First-principles data

Formula, Symmetry, Functional, Bulk modulus [GPa]
ordered Pd2Si0.25Ge0.75, I4mm, DFT (PBEsol), 176